Q: What does DFT (PBE) give for the (112̄0) face of La₂SSe₂ (#187) (9.3 Å film)?
A: The ionisation energy is 3.9 eV.